First-principles data

Formula, Case, Theory, Remark, Mo-O bond length (min) [Å], d_max(Mo–O) [Å], Length of the shortest molybdenum–molybdenum bond [Å], Maximum Mo–Mo bond length [Å], Molybdenum–oxygen bond distance to the adsorbate [Å]
Mo(110)-(2×1) with 0.5 ML of O in threefold hollow sites, "surface Mo atom (bonded to 2 O and 10 Mo, and to O of the adsorbate; 1.1 Å below the adsorbate-free surface's top heavy atom) beside reacted BuPO3H2 (split into C4H10O3P (on Mo) and H (on O)), surface concentration Γ = 0.55 nm⁻²", r2SCAN+rVV10, other products may be lower, 2.05, 2.08, 2.62, 3.19, 2.25